Calculations on monoclinic SrLaO4 [C2/m, No. 12] with PBEsol yield an average distance from La to its 4 nearest neighbors of 2.329 Å.